crystal & space group & system & theory & remark & result \\
\hline
tetragonal BiCu$_2$Ag$_2$Sb & P-4m2 & - & MACE-MPA-0 (machine-learned potential) & - & maximum zone-centre phonon frequency ω$_{max}$ of the modelled cell 156.2 1/cm; mixing enthalpy with respect to F-43m AgCuSb and F-43m AgCuBi 0.034 meV/atom \\
Sn2SSe & C2/m & - & MACE-MPA-0 (machine-learned potential) & - & maximum zone-centre phonon frequency ω$_{max}$ of the modelled cell 189.0 1/cm \\
K2SnPbF6 & Pm & - & DFT (PBEsol) & - & maximum zone-centre phonon frequency ω$_{max}$ of the modelled cell 481.6 1/cm \\
tetragonal CdCaSi & P4/nmm & - & PET-OMat-S (machine-learned potential) & - & maximum zone-centre phonon frequency ω$_{max}$ of the modelled cell 249.0 1/cm \\
BaCd3O4 & Cmmm & - & hybrid DFT (HSE06) & - & maximum zone-centre phonon frequency ω$_{max}$ of the modelled cell 553.5 1/cm \\
hexagonal CaO & P6$_3$/mmc & - & DFT (r2SCAN) & - & maximum zone-centre phonon frequency ω$_{max}$ of the modelled cell 535.4 1/cm \\
CaTe & P63/mmc & - & DFT (r2SCAN) & - & maximum zone-centre phonon frequency ω$_{max}$ of the modelled cell 177.0 1/cm \\
AlGaP2 & Pmn21 & - & DFT (r2SCAN) & - & maximum zone-centre phonon frequency ω$_{max}$ of the modelled cell 461.7 1/cm; mixing enthalpy with respect to P42/mnm AlP and P42/mnm GaP 4.051 meV/atom \\
AgAuCdGeTe4 & I-4 & - & DFT (r2SCAN) & - & maximum zone-centre phonon frequency ω$_{max}$ of the modelled cell 206.1 1/cm; mixing enthalpy with respect to I-4 Ag$_2$CdGeTe$_4$ and I-4 Au$_2$CdGeTe$_4$ -0.392 meV/atom \\
cubic CoPSe & P2$_1$3 & - & PBEsol+U & - & maximum zone-centre phonon frequency ω$_{max}$ of the modelled cell 404.2 1/cm \\
rhombohedral LuRb$_3$Br$_6$ & R-3 & - & DFT (r2SCAN) & - & maximum zone-centre phonon frequency ω$_{max}$ of the modelled cell 167.6 1/cm \\
Ga4TeSeS2 & Cm & - & HSE06+D3 & - & maximum zone-centre phonon frequency ω$_{max}$ of the modelled cell 343.3 1/cm; mixing enthalpy with respect to C2/m Ga$_2$SeS and C2/m Ga$_2$TeS 8.267 meV/atom \\
Ti4C & Pm-3m & - & MACE-MPA-0 (machine-learned potential) & - & maximum zone-centre phonon frequency ω$_{max}$ of the modelled cell 571.6 1/cm \\
monoclinic ordered Al$_{0.75}$Ga$_{0.25}$O & C2 & - & DFT (r2SCAN) & - & maximum zone-centre phonon frequency ω$_{max}$ of the modelled cell 734.1 1/cm; mixing enthalpy with respect to Immm GaO and Immm AlO -32.39 meV/atom \\
delafossite CuYO$_2$ & R-3m & - & DFT (PBEsol) & doubtful: it relaxed to a cell whose proportions differ from the given one's by over 8% & maximum zone-centre phonon frequency ω$_{max}$ of the modelled cell 675.4 1/cm \\
cubic InIr & Pm-3m & - & PET-OMAD-S (machine-learned potential) & - & maximum zone-centre phonon frequency ω$_{max}$ of the modelled cell 201.0 1/cm \\
Zn2ZrTiN4 & P2/m & - & DFT (r2SCAN) & - & maximum zone-centre phonon frequency ω$_{max}$ of the modelled cell 679.6 1/cm \\
PbTiO3 & Pnma & on the lattice of CaTiO3 & PET-MAD-S 1.6 (machine-learned potential) & - & maximum zone-centre phonon frequency ω$_{max}$ of the modelled cell 896.1 1/cm \\
tetragonal NbLu$_2$PO$_8$ & P-42m & - & DFT (r2SCAN) & - & maximum zone-centre phonon frequency ω$_{max}$ of the modelled cell 932.6 1/cm \\
triclinic Ca$_2$Si$_3$GeO$_{10}$ & P-1 & - & DFT (r2SCAN) & - & maximum zone-centre phonon frequency ω$_{max}$ of the modelled cell 1007 1/cm; mixing enthalpy with respect to C2/c CaGe$_2$O$_5$ and C2/c CaSi$_2$O$_5$ -18.67 meV/atom \\
ZnTaNO2 & I4/mcm & - & DFT (PBEsol) & - & maximum zone-centre phonon frequency ω$_{max}$ of the modelled cell 962.6 1/cm \\
monoclinic AgSrO$_2$ & C2/m & - & DFT (PBEsol) & - & maximum zone-centre phonon frequency ω$_{max}$ of the modelled cell 524.9 1/cm \\
rock-salt MgSe & Fm-3m & - & DFT (PBEsol) & - & maximum zone-centre phonon frequency ω$_{max}$ of the modelled cell 223.0 1/cm \\
monoclinic HgCu$_2$SiSeS$_3$ & Cm & - & DFT (r2SCAN) & - & maximum zone-centre phonon frequency ω$_{max}$ of the modelled cell 492.0 1/cm; mixing enthalpy with respect to I-42m Cu$_2$HgSiS$_4$ and I-42m Cu$_2$HgSiSe$_4$ 3.699 meV/atom \\
Mg3HgTe4 & P-43m & - & PET-OMat-S (machine-learned potential) & - & maximum zone-centre phonon frequency ω$_{max}$ of the modelled cell 254.3 1/cm; mixing enthalpy with respect to F-43m HgTe and F-43m MgTe 6.176 meV/atom \\
orthorhombic Ag$_2$Sr$_2$AsPO$_8$ & Amm2 & - & MACE-MPA-0 (machine-learned potential) & - & maximum zone-centre phonon frequency ω$_{max}$ of the modelled cell 947.6 1/cm \\
triclinic Zn$_2$MgSSeTe & P1 & - & DFT (r2SCAN) & - & maximum zone-centre phonon frequency ω$_{max}$ of the modelled cell 344.4 1/cm; mixing enthalpy with respect to Cm Zn$_3$SSeTe and Cm Mg$_3$SSeTe 19.97 meV/atom \\
rhombohedral AuAg$_3$Te$_2$ & R32 & - & PET-OMat-S (machine-learned potential) & - & maximum zone-centre phonon frequency ω$_{max}$ of the modelled cell 179.3 1/cm \\
tetragonal GaCuSe$_2$ & I-42m & - & DFT (PBEsol) & - & maximum zone-centre phonon frequency ω$_{max}$ of the modelled cell 321.5 1/cm \\
monoclinic Al$_4$In$_2$As$_3$PSb$_2$ & C2 & - & hybrid DFT (HSE06) & - & maximum zone-centre phonon frequency ω$_{max}$ of the modelled cell 381.0 1/cm; mixing enthalpy with respect to Imm2 InAl$_2$P$_2$Sb and Imm2 InAl$_2$As$_2$Sb 0.243 meV/atom \\
tetragonal Li$_2$KCsTe$_2$ & P4mm & - & DFT (PBEsol) & - & maximum zone-centre phonon frequency ω$_{max}$ of the modelled cell 333.2 1/cm \\
monoclinic Mg$_2$Sr$_3$BaAs$_4$ & Cm & - & DFT (PBEsol) & - & maximum zone-centre phonon frequency ω$_{max}$ of the modelled cell 274.8 1/cm \\